Simulation summary

Q: What does HSE06 give for Ga8N4P2SbAs in #8?
A: The ΔEf is -0.09 eV/atom.